crystal, system, functional, remark, equilibrium charge state for E_F = E_VBM of a-HfO2 [e], most stable charge state when E_F lies at the CBM of a-HfO2 [e]
an O vacancy near the interface of amorphous HfO2 on amorphous Al2O3, "1.9 Å into the amorphous Al2O3 from interface 1, at a site bonded to 3 Al", r²SCAN, one site in one model; shallow levels aren't counted; a lower structure may be missing, 2, 0.00
"missing O atom with H added, near the boundary of amorphous HfO2 on amorphous SiO2", "a-HfO2 side of interface 1, d = 2.7 Å", HISS, one site in one model; shallow levels aren't counted; the passivant doesn't stay bonded at the defect; a nearby site is lower; a lower state of another sort isn't counted; includes a wider rearrangement of the stack, 3, -1